Computed values

Task: estimate the r2SCAN result for the (130) surface of Nb3SiC (Cmcm).
Answer: hydrogen adsorption energy calculated with the r²SCAN functional -1.12 eV, *NH<sub>2</sub> adsorption energy ΔE from r2SCAN -1.11 eV and ΔE(H*) − ΔE(NH<sub>2</sub>*) computed with r2SCAN -0.01 eV

Q: What does r2SCAN give for the (111) surface of NpGa3 (Pm-3m)?
A: The hydrogen adsorption energy calculated with the r²SCAN functional is -0.17 eV, the sulfur adsorption energy calculated with the r²SCAN functional is -1.68 eV and the difference in adsorption energies (H minus S) at the r²SCAN level is 1.51 eV.

Task: estimate the r2SCAN result for a (0001)-oriented Hf<sub>2</sub>AlC MAX phase surface (P6<sub>3</sub>/mmc).
Answer: hydrogen adsorption energy calculated with the r²SCAN functional -1.61 eV

Task: estimate the r2SCAN result for a (110)-oriented Nb<sub>3</sub>Al<sub>2</sub>C surface (P4<sub>1</sub>32).
Answer: hydrogen adsorption energy calculated with the r²SCAN functional -1.04 eV